Al5Ga2As7 in #160 / DFT-PBEsol / reciprocal of the direction-averaged inverse hole effective mass 0.199 mₑ / G_Hill 40.57 GPa / polycrystalline Young's modulus (Hill) 102.3 GPa / VRH Poisson's ratio 0.261 / theoretical Vickers hardness (Hv, empirical model) 6.126 GPa
ZnLaPt2Al2 in P-3m1, on the lattice of MgLaPt2Al2 / SevenNet-l3i5 (machine-learned potential) / lowest zone-center optical phonon frequency (negative if imaginary) 53.62 1/cm
ZnMg3O4 in #123 / DFT-PBEsol / lowest zone-center optical phonon frequency (negative if imaginary) 143.4 1/cm / isotropic average of the lattice thermal conductivity tensor at 300 K 18.78 W/m-K / lattice thermal conductivity perpendicular to the c axis at 300 K 21.05 W/m-K / lattice thermal conductivity in the c direction at 300 K 14.24 W/m-K / directionally averaged lattice thermal conductivity at 300 K without isotope scattering 19.42 W/m-K
Pt5MgP in #123 / optB88-vdW / atomic volume 15.6 Å³ per atom
Hf5Ti2C7 in #160 / DFT-r2SCAN (remark: doubtful) / reciprocal of the direction-averaged inverse hole effective mass 1.504 mₑ
CdMg3 in #225 / SevenNet-0 (machine-learned potential) / lowest zone-center optical phonon frequency (negative if imaginary) 78.33 1/cm
B2NP in #115 / vdW-DF2 / lowest zone-center optical phonon frequency (negative if imaginary) 256.5 1/cm
AuPd2Ba in #166 / DFT-PBEsol / heat of formation -0.48 eV/atom
Li2CsSb in #59 / DFT (LDA) (remark: doubtful: it includes the strain energy of another functional's geometry) / heat of formation -0.62 eV/atom
AlPt2Ni2 in #12 / DFT-r2SCAN (remark: without LO-TO splitting) / highest phonon wavenumber at q = 0 (without LO–TO splitting) 320 1/cm
CMo2 in P-3m1, +0.75% biaxial strain in the (10-10) plane / mBEEF / atomic volume 12.4 Å³ per atom
NbCrSr2O6 in #12, at a pressure of 6 GPa / DFT-HSE06 (remark: not the ground state) / a 9.527 Å / lattice constant b 5.498 Å / lattice parameter c 5.523 Å / ρ 5.861 g/cm^3 / mean nearest-neighbour (NN) spacing 2.072 Å / d_min(O–first shell) 1.953 Å